Simulation summary

Calculations on WMoRu2 (Pmmm) with DFT-PBEsol yield a softest optical mode frequency at q = 0 (negative if unstable) of 97.27 1/cm, a λ$_{e}$-ph of 0.925 and a mean free path l$_{e}$ of conduction electrons at 300 K of 4.082 nm. With HSEsol, we obtain for Pd$_{4}$ZnCuAl$_{2}$ (Cmmm, No. 65) a softest optical mode frequency at q = 0 (negative if unstable) of 34.09 1/cm. Calculations on Ba2SiGeO6 (P21) with DFT-r2SCAN yield a softest optical mode frequency at q = 0 (negative if unstable) of 47.76 1/cm, an average high-frequency dielectric constant of 2.947 and a n$_{∞}$ (orientational average) of 1.717. Calculations on Cu$_{3}$BiS$_{4}$ (P$\bar{4}$3m, No. 215) with DFT-PBEsol yield a softest optical mode frequency at q = 0 (negative if unstable) of 51.91 1/cm. Calculations on BaPb$_{2}$V$_{6}$O$_{18}$ (C2, No. 5) ([001], [010] shear strain component = +4.5%) with DFT-HSE06 yield a softest optical mode frequency at q = 0 (negative if unstable) of 21.70 1/cm. Calculations on LiFeCl$_{4}$ (I$\bar{4}$, No. 82) with HISS (remark: doubtful: it relaxed to a cell whose proportions differ from the given one's by over 8%) yield a softest optical mode frequency at q = 0 (negative if unstable) of 45.19 1/cm. Calculations on Hf$_{2}$Ti$_{2}$O (P4/mmm, No. 123) (-1% [110] uniaxial strain) with DFT-r2SCAN yield a softest optical mode frequency at q = 0 (negative if unstable) of 130.7 1/cm. With DFT-r2SCAN, we obtain for PdFeOTe (P4/nmm) (-1% uniaxial strain along [110]) (remark: doubtful: it relaxed to a cell whose proportions differ from the given one's by over 8%) a softest optical mode frequency at q = 0 (negative if unstable) of 39.48 1/cm. Calculations on CaCd$_{2}$Zn$_{2}$Te$_{5}$ (R3m, No. 160) with DFT-r2SCAN yield a softest optical mode frequency at q = 0 (negative if unstable) of 11.70 1/cm. Calculations on Pt$_{2}$B (Pnnm, No. 58) with DFT-PBEsol yield a softest optical mode frequency at q = 0 (negative if unstable) of 59.58 1/cm. With rev-vdW-DF2, we obtain for rutile stannic oxide (P4$_{2}$/mnm, No. 136) a softest optical mode frequency at q = 0 (negative if unstable) of 96.05 1/cm. With DFT-HSE06, we obtain for AlCoCuNi (Pmmm, No. 47) (remark: doubtful) a softest optical mode frequency at q = 0 (negative if unstable) of 128.4 1/cm. When B (beta-rhombohedral, R-3m) is measured, the electronic permittivity is 8.4 (polycrystal, short-wavelength side of the 21 um absorption band). When B (phase not stated) is measured, the refractive index is 3.44 (at 450 nm). Calculations on alpha-boron (R$\bar{3}$m, No. 166) with r2SCAN+D4 yield a softest optical mode frequency at q = 0 (negative if unstable) of 490.7 1/cm, an average high-frequency dielectric constant of 9.026, a n$_{∞}$ (orientational average) of 3.004 and a Δn (n$_{e}$ − n$_{o}$) of -0.429. Calculations on TlO$_{3}$Cl (R3m, No. 160) with DFT-r2SCAN yield a softest optical mode frequency at q = 0 (negative if unstable) of 58.31 1/cm. Calculations on Ba$_{2}$Te$_{2}$SeS (P1, No. 1) (-2.4% isotropic strain within the (001) plane) with PET-OMat-S (machine-learned potential) yield a softest optical mode frequency at q = 0 (negative if unstable) of 30.54 1/cm. Calculations on bismuth disulfide (C2/c, No. 15) with DFT-HSE06 yield a softest optical mode frequency at q = 0 (negative if unstable) of -82.12 1/cm. With PET-OMat-S (machine-learned potential), we obtain for Cu$_{6}$SnWSe$_{4}$S$_{4}$ (Imm2, No. 44) (+1.6% isotropic strain within the (010) plane) a softest optical mode frequency at q = 0 (negative if unstable) of 49.05 1/cm. Calculations on NaCaLuF$_{6}$ (P3, No. 143) with SevenNet-0 (machine-learned potential) yield a softest optical mode frequency at q = 0 (negative if unstable) of 72.36 1/cm. With DFT-PBEsol, we obtain for NiAs-type palladium monotelluride ((0001) plane strained biaxially by +1%, remaining dimensions unchanged) a softest optical mode frequency at q = 0 (negative if unstable) of 68.01 1/cm. Calculations on niobium ditelluride (P6$_{3}$/mmc, No. 194) with r2SCAN+D3(BJ) yield a softest optical mode frequency at q = 0 (negative if unstable) of 18.17 1/cm. With DFT-PBEsol, we obtain for KAlPH (P6$_{3}$mc, No. 186) a softest optical mode frequency at q = 0 (negative if unstable) of 80.26 1/cm, an average high-frequency dielectric constant of 5.497, a n$_{∞}$ (orientational average) of 2.345 and a Δn (n$_{e}$ − n$_{o}$) of -0.417. With DFT-PBEsol, we obtain for CaYPS (R3m, No. 160) a softest optical mode frequency at q = 0 (negative if unstable) of 147.3 1/cm, a direction-averaged lattice contribution to the thermal conductivity at 300 K of 10.74 W/m-K, a lattice thermal conductivity κ$_{⊥}$ (normal to c) at 300 K of 12.25 W/m-K, a κ$_{L}$ along the c axis at 300 K of 7.709 W/m-K and a mean phonon thermal conductivity κ$_{ph}$ at 300 K, excluding phonon-isotope scattering of 11.07 W/m-K. With MACE-MPA-0 (machine-learned potential), we obtain for HfAg$_{2}$Zn (Fm$\bar{3}$m, No. 225) a softest optical mode frequency at q = 0 (negative if unstable) of 97.79 1/cm. Calculations on full-Heusler HfPd$_{2}$In with DFT-PBEsol yield a softest optical mode frequency at q = 0 (negative if unstable) of 91.60 1/cm. Calculations on VSnPtSe$_{6}$ (Cm, No. 8) with r2SCAN+D3(BJ) yield a softest optical mode frequency at q = 0 (negative if unstable) of 56.59 1/cm. With DFT-HSE06, we obtain for LaAgCu4 (F-43m) a softest optical mode frequency at q = 0 (negative if unstable) of 91.50 1/cm. Calculations on PdPbF$_{6}$ (R$\bar{3}$, No. 148) (+2% isotropic strain within the (0001) plane) with DFT-HSE06 (remark: doubtful: it relaxed to a cell whose proportions differ from the given one's by over 8%) yield a softest optical mode frequency at q = 0 (negative if unstable) of 49.51 1/cm. With DFT-PBEsol, we obtain for ThLi2Br2I4 (C2/m, No. 12) a softest optical mode frequency at q = 0 (negative if unstable) of 21.94 1/cm, an average high-frequency dielectric constant of 3.606 and a n$_{∞}$ (orientational average) of 1.899. Calculations on MgCdZn$_{2}$ (I4/mmm, No. 139) with BEEF-vdW yield a softest optical mode frequency at q = 0 (negative if unstable) of 83.45 1/cm. With PET-OMAD-S (machine-learned potential), we obtain for Zr4CN (Cmmm) a softest optical mode frequency at q = 0 (negative if unstable) of 33.72 1/cm. Calculations on Cd4SeTe3 (P4/mmm) with DFT-r2SCAN yield a softest optical mode frequency at q = 0 (negative if unstable) of -29.58 1/cm. Calculations on V2Mn (I4/mmm) (-1.5% biaxial strain in the (110) plane) with DFT-HSE06 yield a softest optical mode frequency at q = 0 (negative if unstable) of 244.3 1/cm.